Calculations on a sheet of In2Sb2SeTe5 with HSE06 (remark: doubtful: the step to a band edge, which was taken from another method's bands, may not hold here) yield an electron work function of 5.08 eV.
With LDA, we obtain for tetragonal IrSrBaO4 (I4mm) (+2.4% biaxial strain in the (001) plane) a density of electronic states g(E) within roughly 0.2 eV on either side of the Fermi level of 0.581 states/eV per atom.
Calculations on orthorhombic Hf2CSi (Pmmn) with vdW-DF (remark: doubtful: it includes the strain energy of another functional's geometry) yield a ΔE_f of -0.68 eV/atom.
With PBEsol, we obtain for cubic K2SeBr6 (Fm-3m) (+0.75% biaxial strain in the (001) plane) an electron effective mass m* of 0.31 m₀.